Computed values

Crystal, Space group, System, Theory, Remark, Volume [Å³ per atom]
orthorhombic TaRh2B4, "Immm, no. 71", -1.5% uniaxial strain along [001], SevenNet-0 (machine-learned potential), doubtful: it relaxed to a cell whose proportions differ from the given one's by over 8%, 10